Formula; Symmetry; measured; Method; E_form [eV/atom]
Hf₂TiO₅; P2₁/c, #14; -; r²SCAN+U; -3.49
Ag3B2; P-1; -; r2SCAN; 0.07
TiSn2O4; C2/m; -; r2SCAN; -2.13
MgFeAg₂; Fm-3m, #225; -; r2SCAN; 0.17
Pd₈Si; P4/mmm, #123; -; r2SCAN; -0.27
CuW₂O₆; Amm2, #38; -; r2SCAN; -2.01
BiSi₂O₄; P222₁, #17; -; r²SCAN+rVV10; -2.57
monoclinic tungsten dioxide; -; formation enthalpy -590 kJ/mol (298 K); r²SCAN+U; -1.95
SrO; R3m; SrO (NaCl type, Fm-3m): formation enthalpy -592 kJ/mol (298 K); r²SCANh; -2.74
LaW₂As₅; P4/mmm, #123; -; r²SCAN+rVV10; -0.27
Cr₄Sb₂P₃; P-1, #2; -; r²SCAN+rVV10; -0.36
RuAl2Si; I-4; -; r2SCAN; -0.35